Simulation summary

Within optB88-vdW//r2SCAN+rVV10, tricarbonyl(trimethylenemethane)ruthenium adsorbed on a full inhibitor layer of butanethiol (bound by BuSH + OH* → C4H9S* + H2O; 5.8 per nm²), less one molecule per cell, on hydroxylated hexagonal La2O3(0001) (10.0 OH/nm²) (supercell area of 1.20 nm²) (remark: not checked against measurements; the slab has a lower form; the surface has many forms, and lower ones may exist) is found to have a molecular adsorption energy (negative if bound) of -0.86 eV.
Within transition-state theory on rev-vdW-DF2//r2SCAN+rVV10, the reaction Mo(NMe2)3* + H2 → MoH(NMe2)2* + HNMe2 on amorphous MoO3 with 4.1 OH per nm² (a model of molybdenum's native oxide), carrying the product of O-H* + Mo(NMe2)4 → O-Mo(NMe2)3* + HNMe2 (1.46 nm² surface unit cell, gas-phase pressure of 10 Pa) (remark: not checked against measurements; a spin crossing wasn't calculated; includes a rearrangement of the surface; its electronic state is in doubt; one patch of a glass that a learned potential made; the precursor's own reaction is doubtful) is found to have a Arrhenius activation energy of the reaction from the adsorbed state (250 °C) of 0.95 eV and a log10 of the rate constant of the reaction from the adsorbed state in s⁻¹ (250 °C) of 3.2.